| Compound | Space group | Functional | Result | measured |
|---|---|---|---|---|
| RhNb15N16 | Fmm2 | r²SCAN | ρ_calc 8.36 g/cm^3; E_hull (compound itself excluded from the hull) 106 meV per atom; atomisation energy per atom 6.76 eV atom⁻¹; electronic density of states at the Fermi level N(E_F) 0.18 per eV per atom | - |
| alpha-PbO | P4/nmm | r²SCAN+rVV10 | ρ_calc 9.34 g/cm^3; E_hull (compound itself excluded from the hull) -197 meV per atom; atomisation energy per atom 4.25 eV atom⁻¹ | density 9.35 g/cm³ (red, tetragonal (litharge), 303 K, X-ray), cohesive energy 3.4214 eV per atom (red, 0 K) |
| monoclinic V2Cu | P21/m | r²SCAN | ρ_calc 7.16 g/cm^3; E_hull (compound itself excluded from the hull) 18 meV per atom; atomisation energy per atom 4.40 eV atom⁻¹; electronic density of states at the Fermi level N(E_F) 0.64 per eV per atom | - |
| Li2CuGa3 | C2/c | r²SCAN | ρ_calc 5.29 g/cm^3; E_hull (compound itself excluded from the hull) 55 meV per atom; atomisation energy per atom 2.85 eV atom⁻¹; electronic density of states at the Fermi level N(E_F) 0.23 per eV per atom | - |
| Ca7CoNb8F48 | P-1 | r²SCAN | ρ_calc 3.00 g/cm^3; E_hull (compound itself excluded from the hull) 48 meV per atom; atomisation energy per atom 5.29 eV atom⁻¹ | - |
| orthorhombic CaCu | Cmcm | r²SCAN | ρ_calc 3.65 g/cm^3; atomisation energy per atom 3.10 eV atom⁻¹; electronic density of states at the Fermi level N(E_F) 0.529 per eV per atom | CaCu (α, Pnma): density 3.52 g/cm³ (X-ray diffraction) |
| Nd2Ta2O7Cl2 | C2/m | HSE06 | ρ_calc 7.24 g/cm^3; E_hull (compound itself excluded from the hull) -8 meV per atom | - |
| hexagonal GdPdCd | P-62m | r²SCAN | ρ_calc 9.48 g/cm^3; E_hull (compound itself excluded from the hull) -8 meV per atom; atomisation energy per atom 3.75 eV atom⁻¹; electronic density of states at the Fermi level N(E_F) 0.60 per eV per atom | - |